{"compound": "vacuum-separated HfO2 (001) slab containing 8 cation planes and constructed from the non-centrosymmetric orthorhombic structure (space group Pca2_1)", "system": "polar axis c, with 2 H2O taken up on each face and 1 × (H⁺ taken off on the positive face and H⁺ added on the negative face) per 26 Å² cell", "method": "PBEsol on r2SCAN+rVV10 geometries", "remark": "not checked against measurements; sensitive to the arrangement of H", "electron potential energy in vacuum outside the positive polar surface minus that outside the negative one [eV]": 0.82}
{"compound": "vacuum-separated Hf0.5Zr0.5O2 (111) slab containing 8 cation planes and constructed from the non-centrosymmetric orthorhombic structure (space group Pca2_1)", "system": "polar axis c, Hf and Zr in alternate planes, with 1 × (OH⁻ added on the positive face and H⁺ added on the negative face) per 45 Å² cell", "method": "r2SCAN+rVV10", "remark": "not checked against measurements; sensitive to the arrangement of H", "electron potential energy in vacuum outside the positive polar surface minus that outside the negative one [eV]": 0.79, "ionisation potential shift relative to the clean slab (measured from the bulk valence band maximum, averaged over the two faces) [eV]": -0.62}
{"compound": "a free-standing (001) film of 8 cation layers cut from polar orthorhombic (Pca21) ZrO2", "system": "polar axis c, with 2 H2O taken up on each face and 1 × (H⁺ taken off on the positive face and H⁺ added on the negative face) per 27 Å² cell", "method": "r2SCAN+rVV10", "remark": "not checked against measurements; sensitive to the arrangement of H", "electron potential energy in vacuum outside the positive polar surface minus that outside the negative one [eV]": 0.63}